DFT results

* tetragonal LaNbO4 in #115: r2SCAN softest optical mode frequency at q = 0 (negative if unstable) -238.6 cm⁻¹
* antiperovskite Mn3PdN, ferromagnetic: PBE net magnetization 1.87 Bohr magnetons per atom
* cubic FeCo in #221, constrained to the FePd lattice: PBE net magnetization 2.38 Bohr magnetons per atom [expt.: unstrained FeCo (Pm-3m): saturation moment per atom 2.42 μB (ordered alloy)]
* rhombohedral Nb2CN in #166, (10-10) plane strained biaxially by +1%: PBEsol (10-10) out-of-plane strain -0.641 %
* orthorhombic Y2ZrO5 in #62: MACE-MPA-0 (machine-learned potential) mean atomic volume 14.8 Å³ per atom
* monoclinic Sn4Se3S5 in #8, ε_biax = +2.25% in the (001) plane, all other strains zero: PET-MAD-S 1.6+D3(BJ) (machine-learned potential) E_strained − E_unstrained 11.77 meV per atom, average in-plane normal stress (+ tensile, − compressive) 3.313 GPa
* Zr3TiSe8 in Pmm2: r2SCAN0 computed band gap Eg 2.04 eV
* orthorhombic CaCdF4 in #65: PBEsol crystallographic density Dx 4.094 g/cm³, mean nearest-neighbour (NN) spacing 2.226 Å, length of lattice vector a 7.207 Å, lattice parameter b 7.284 Å, c-axis lattice parameter 3.531 Å, Cd-site bond length averaged over the 6 nearest neighbours 2.236 Å
* tetragonal Lu2AsPO8 in #119: SevenNet-0+D3(BJ) (machine-learned potential) single-crystal elastic constant C44 65.11 GPa
* hexagonal WP in #194: PW91 computed band gap Eg 0.00 eV [expt.: WP (B31, Pnma): band gap 0 eV (a metal, no gap)]
* cubic Sn2RuTaO6 in #225: PBEsol mean atomic volume 12.5 Å³ per atom
* Pb2TiNbO6 in P4/mmm, at 5 GPa: r2SCAN+rVV10 D(E) averaged from about 0.2 eV below to about 0.2 eV above EF 0.224 states/eV per atom